Calculations on the electron-induced heterolysis Hf(SiH3)Cl3 → HfCl3⁺ + SiH3⁻ in the gas phase with ωB97M-V//ωB97X-D3(BJ) (remark: not checked against measurements) yield a thermodynamic threshold (T = 0 K) of 9.00 eV.
Calculations on Si_C near the interface of SiO2 with the polar (0001) and (000-1) faces of 4H-SiC (6.4 Å into the 4H-SiC from interface 1, the Si face, (0001), of 4H-SiC against SiO2, at a site bonded to 4 Si) with r²SCAN (remark: one site in one model; shallow levels aren't counted) yield a stable charge state at the VBM of 4H-SiC of 1 e and a stable charge state at the CBM of 4H-SiC of 0.00 e.
With ωB97X-D3(BJ), we obtain for gaseous In(iPr)2 (name: diisopropylindium) a zero-point vibrational energy (ZPVE) of 5.049 eV.
Calculations on Cl on O's site in cubic SrTiO3 (space group Pm-3m) with r2SCAN with HSE06 band edges (remark: a further charge may be stable; this method missed its lab check) yield a q_max (stable charge states) of 1 e and a minimum stable charge q_min of 0.00 e.
With transition-state theory on HSE06-D3(BJ)//r2SCAN+rVV10, we obtain for tetrakis(ethylmethylamido)hafnium adsorbed on a full inhibitor layer of butylphosphonic acid (bound by BuPO3H2 + OH* → PC4H10O3* + H2O; 3.3 per nm²) on amorphous HfO2 with 6.7 OH per 100 Å² of surface (1.19 nm² cell, gas at 10 Pa) (remark: not checked against measurements; one patch of a glass that a learned potential made; with estimated vibrations) a common logarithm of the fraction of sites occupied by the intact molecule at equilibrium at 250 °C, disregarding reactions of -9.6.
Calculations on the step along [1-11] on the (110) surface of NiAl (space group Pm-3m) (unreconstructed, one layer high, from the vicinal (4 3 -1) surface with terraces 8.2 Å wide) with LDA on rescaled PBEsol geometries (remark: the same calculation in r2SCAN+rVV10 missed its lab check) yield a step energy per repeat unit along the edge of 708 meV and a step energy per unit length of 144.1 meV/Å.
With binary-encounter-Bethe (BEB) theory on Hartree-Fock orbitals with an ωB97M-V threshold, we obtain for gaseous c-Si5H10 (name: cyclopentasilane) (remark: not checked against measurements) a ⟨σ_ion v⟩ for Maxwellian electrons at kT_e = 2 eV of 6.9e-16 m³/s, a ⟨σ_ion v⟩ for Maxwellian electrons at kT_e = 3 eV of 5.5e-15 m³/s, a ⟨σ_ion v⟩ for Maxwellian electrons at kT_e = 5 eV of 3.4e-14 m³/s and a ⟨σ_ion v⟩ for Maxwellian electrons at kT_e = 10 eV of 1.6e-13 m³/s.
Calculations on the reaction SiH3Cl → SiH3* + Cl* on bare Si0.5Ge0.5(100) slab whose surface dimers are buckled with p(2×2) periodicity (1.22 nm² cell, gas at 10 Pa) with transition-state theory on r2SCAN+rVV10 (remark: this method missed its lab check on sticking probabilities; a by-product's leaving isn't counted; a lower path may exist; no saddle was found; one random arrangement of the alloy; the product can fall back, so it assumes a further step that takes 1 s) yield a log10 of the net rate per site in s⁻¹ at 150 °C, ignoring competing reactions of 4.5, a log10 of the net rate per site in s⁻¹ at 250 °C, ignoring competing reactions of 4.1, a log10 of the net rate per site in s⁻¹ at 350 °C, ignoring competing reactions of 2.0 and a log10 of the net rate per site in s⁻¹ at 450 °C, ignoring competing reactions of 0.2.